Simulation summary

Q: What does HSE06-D3(BJ)//r²SCAN+rVV10 give for the etch step (*O)3Si(CH3) + HF(g) → (*O)3SiF + CH4(g) (HF replacing CH3) on amorphous SiO2 with 4.1 Si-CH3 per nm² (initial Si site coordination: 3 O at 1.62/1.64/1.67 Å + 1 C at 1.85 Å, A_cell = 1.45 nm²) (remark: not checked against measurements; may include the release of crowding strain; one patch of a glass that a learned potential made; one site of one small amorphous model)?
A: The net reaction energy including product desorption, relative to the separated reactants is -1.56 eV, the energy of reaction from the isolated reactants to the adsorbed products, without desorption is -1.79 eV and the E_des of the gaseous product is 0.24 eV.

Task: estimate the RPBE//rev-vdW-DF2 result for the reaction SiCl3CH3* → CH3* + SiCl3* on Si-terminated PtSi(011) (axes b < a < c) (remark: not checked against measurements).
Answer: ΔE_rxn (species adsorbed separately) -1.11 eV

Q: What does HSE06-D3(BJ)//r²SCAN+rVV10 give for the reaction SiH2Cl* + H* → SiH2* + HCl(g) (elimination from an adsorbed fragment; the group's Cl leaves with the other site's H, and its Si atom bonds to that site) at the two atoms of one dimer (Si-SiH2Cl and Si-H) on otherwise hydrogen-terminated Si(001) 2x1 surface (2.36 nm² slab cell) (remark: not checked against measurements)?
A: The reaction energy including product desorption is 2.18 eV, the energy of reaction to the adsorbed products (desorption not included) is 1.88 eV and the product desorption energy is 0.30 eV.

Task: estimate the r²SCAN+rVV10 result for the etch step *CuF + *F → CuF2(g) (the Cu is an adatom, and takes F from the terrace) on Cu(100) whose terrace holds 8.9 F atoms per nm² (lateral cell area of 1.01 nm²) (remark: not checked against measurements; the open-shell product is less sure).
Answer: net reaction energy after product desorption 2.50 eV and E_des of the gaseous product 3.09 eV

Task: estimate the optB88-vdW//rev-vdW-DF2 result for the reaction Mo(NH2)I4* + H* → Mo(NH2)I3* + HI* on Mo/N-terminated β-Mo2N(001) (remark: this method puts whole depositions too far uphill; the program warned about an electronic state; close to its periodic image, so may depend on the cell's size).
Answer: ΔE_rxn (species adsorbed separately) 0.97 eV

Task: estimate the r²SCAN+rVV10//rev-vdW-DF2 result for the CH₃OH* + I* → CH₃O* + HI* step on the (321) surface of Mo (remark: not checked against measurements).
Answer: ΔE_rxn (species adsorbed separately) 0.88 eV

Q: What does r²SCAN+rVV10//rev-vdW-DF2 give for CHCHCCHCHCHC(ads) → CCHCHCHC(ads) + C₂H₂(ads) on Rh(111) (remark: not checked against measurements; the slab's lower magnetic state isn't used)?
A: The ΔE_rxn (species adsorbed separately) is -0.06 eV.

Q: What does rev-vdW-DF2 give for the reaction Ir(C2H4)2(Cp)* → Ir(C2H4)(Cp)* + C2H4* on Ir(211) (remark: this method puts whole depositions too far uphill)?
A: The ΔE_rxn (species adsorbed separately) is -1.82 eV.

Q: What does RPBE//rev-vdW-DF2 give for the reaction CH2CH* → C2H2* + H* on Al-terminated θ-CuAl2(001) (remark: not checked against measurements)?
A: The ΔE_rxn (species adsorbed separately) is 0.85 eV.

Q: What does RPBE//rev-vdW-DF2 give for the dissociation of adsorbed CH₂C(CH)N into adsorbed CH₂CN and CH on the Si-terminated TaSi₂(101̄2) surface (remark: not checked against measurements)?
A: The ΔE_rxn (species adsorbed separately) is 0.18 eV.

Q: What does r²SCAN on r²SCAN+rVV10 geometries give for the reaction Si-N + HF → Si-F + H-N of one molecule with one Si-N bond in amorphous Si2N2O (lowest found in a search over such bonds) (remark: the same calculation in r2SCAN+rVV10 missed its lab check on reaction energies; a learned potential made the glass; the attacked bond doesn't fully break)?
A: The reaction energy relative to the gas-phase molecule and the pristine glass (negative = exothermic) is -1.34 eV.

Q: What does RPBE//r²SCAN+rVV10 give for the reaction H* + H* → H2(g) (recombinative desorption) at two neighbouring top atoms (Si-H and Si-H) on H-covered 4H-SiC(0001) (0.98 nm² slab cell) (remark: not checked against measurements; a structure isn't fully relaxed; its electronic state is in doubt)?
A: The energy of reaction to the adsorbed products (desorption not included) is 2.88 eV and the product desorption energy is -0.03 eV.